DFT results

Task: estimate the r2SCAN+U result for MnTi(PO4)2 (R3).
Answer: other spins edge below the valence band top 1.27 eV and other spins edge above the conduction band bottom 0.00 eV

Q: What does r2SCAN+rVV10 give for C12H8Cl2N4Ni (P21/c)?
A: The magnetisation is 0.074 T.

Q: What does r2SCAN shifted to the HSE06 gap give for CLiNaO3 (No. 174)?
A: The refractive index at long wavelengths is 1.52, the electronic permittivity is 2.30, the refractive index at 589 nm is 1.53, the birefringence at long wavelengths is 0.153, the birefringence at 589 nm is 0.160 and the Abbe number is 67.
Experimentally, CLiNaO3 (triclinic) has a size of the birefringence of 0.126 (single crystal, approximate).

Q: What does r2SCAN give for Ni3Sc3Zn (No. 63)?
A: The bulk modulus is 112 GPa.

Task: estimate the r2SCAN result for ordered CuSe0.25S0.75 (No. 31).
Answer: states at the Fermi level 0.75 per eV per atom

Task: estimate the r2SCAN+rVV10 shifted to the HSE06 gap result for SrCuScTe2Se (Cmcm).
Answer: computed onset above band gap 0.50 eV, onset of direct absorption at 10 per μm 2.42 eV, direct absorption at 589 nm 5.0 per μm and efficiency of an ideal solar cell 0.5 μm thick by direct absorption 18.8 %

Task: estimate the r2SCAN result for AgLa2Mg3 (No. 25).
Answer: width of hyperbolic range 0.00 eV and mean interband ε2 from 800 to 2500 nm 52

Q: What does r2SCAN give for ordered Hf0.2Ti0.8Mn (No. 123) (remark: metallic, and in good metals electrons carry most of the heat)?
A: The bulk over shear modulus is 1.58, the longitudinal sound speed is 4.46 km/s, the transverse sound speed is 2.61 km/s, the mean sound speed is 2.89 km/s, the Debye temperature is 349 K and the minimum lattice thermal conductivity is 0.89 W/(m K).

Task: estimate the r2SCAN+rVV10 result for Bi2In3Mg (No. 141).
Answer: reflectance (450 nm) 71 %, reflectance (550 nm) 69 %, reflectance (633 nm) 70 % and reflectance (650 nm) 71 %

Task: estimate the r2SCAN result for Fe2Pd6Ge (Fmmm).
Answer: resistivity times mean free path along worst axis 15.8 ×10⁻¹⁶ Ω m² and spin polarisation of current 54 %

Q: What does r2SCAN+rVV10 give for Te3Tl2 (No. 15)?
A: The electrons per atom (filled shells, Tl 6s) is 1.9, the band centre from the valence band top (filled shells, Tl 6s) is -4.99 eV, the electrons per atom (filled shells, Tl 6p) is 1.1, the electrons per atom (filled shells, Te 5s) is 1.8, the band centre from the valence band top (filled shells, Te 5s) is -10.75 eV and the electrons per atom (filled shells, Te 5p) is 4.1.

Q: What does HSE06 give for Br4CaInNa (No. 74)?
A: The computed least direct gap is 4.04 eV and the computed band gap with spin-orbit coupling is 3.81 eV.

Q: What does r2SCAN give for Ag3Au2Zn (No. 65)?
A: The reflectance (450 nm) is 66 %, the reflectance (550 nm) is 81 %, the reflectance (633 nm) is 89 % and the reflectance (650 nm) is 89 %.

Q: What does r2SCAN give for Ir12P7Y2 (No. 147)?
A: The resistivity times mean free path along worst axis is 36.5 ×10⁻¹⁶ Ω m².

Task: estimate the r2SCAN result for Sr4PdCu3 (Pmm2).
Answer: volume 28.1 Å³/atom

Q: What does r2SCAN give for CuP4Ru6 (No. 187)?
A: The reflectance (450 nm) is 49 %, the reflectance (550 nm) is 53 %, the reflectance (633 nm) is 56 % and the reflectance (650 nm) is 55 %.

Q: What does r2SCAN give for CaAu2Ga (P63/mmc)?
A: The interband ε2 (0.5 eV) is 53, the interband ε2 (0.75 eV) is 68, the interband ε2 (1 eV) is 47, the interband ε2 (1.25 eV) is 23, the interband ε2 (1.5 eV) is 14 and the interband ε2 (2 eV) is 6.4.

Q: What does r2SCAN with spin–orbit coupling give for BCs3O3 (No. 55)?
A: The r2SCAN gap with the coupling is 3.16 eV.

Q: What does r2SCAN give for F3N2PSr6 (No. 12)?
A: The field gradient Vzz (P) is 3.76 ×10²¹ V/m², the field gradient's asymmetry (P) is 0.05, the field gradient Vzz (N) is 0.95 ×10²¹ V/m², the field gradient's asymmetry (N) is 0.40, the quadrupole coupling size (N) is 0.468 MHz and the highest NQR line (N) is 0.397 MHz.

Q: What does r2SCAN give for ordered Ba0.5Sr0.5InGe (No. 164)?
A: The resistivity times mean free path along worst axis is 26.8 ×10⁻¹⁶ Ω m².

Task: estimate the r2SCAN result for Zr4RhCu (Cmmm).
Answer: mean Bader basin volume (Zr) 17.6 Å³, mean Bader basin volume (Rh) 24.6 Å³ and mean Bader basin volume (Cu) 18.6 Å³

Task: estimate the r2SCAN result for La2Ni2Y (No. 65).
Answer: computed band gap 0.00 eV

Q: What does r2SCAN give for Pt6Rh5W (No. 71)?
A: The states at Fermi level with spin-orbit coupling is 1.09 per eV per atom and the cohesive energy with spin-orbit coupling is 5.53 eV/atom.

Task: estimate the r2SCAN+rVV10 result for ordered Ba3SbI1.5Cl0.5 (No. 12).
Answer: electrons per atom (filled shells, I 5p) 5.7, band centre from the Fermi level (filled shells, I 5p) -5.43 eV, electrons per atom (filled shells, Cl 3p) 5.8 and band centre from the Fermi level (filled shells, Cl 3p) -6.67 eV